wurtzite gallium(III) nitride in P6_3mc, beryllium interstitial paired with calcium incorporated on the gallium sublattice; HSE06 hybrid DFT (remark: shallow levels aren't counted); only stable charge 1 e
cubic gallium(III) phosphide, zinc incorporated on the gallium sublattice paired with tellurium incorporated on the phosphorus sublattice; HSE06 hybrid DFT (remark: shallow levels aren't counted); only stable charge 0 e
diamond cubic Si in Fd-3m, Al on Si's site next to interstitial Cu; HSE06 hybrid DFT (remark: shallow levels aren't counted); only stable charge 0 e
wurtzite zinc(II) oxide, lithium incorporated on the zinc sublattice paired with indium incorporated on the zinc sublattice; HSE06 hybrid DFT (remark: shallow levels aren't counted); only stable charge 0 e
ZB indium(III) phosphide, tin incorporated on the indium sublattice paired with magnesium incorporated on the indium sublattice; HSE06 hybrid DFT (remark: shallow levels aren't counted); only stable charge 0 e
zinc-blende CdTe in F-43m, In on Cd's site next to Na on Cd's site; HSE06 hybrid DFT (remark: shallow levels aren't counted); only stable charge 0 e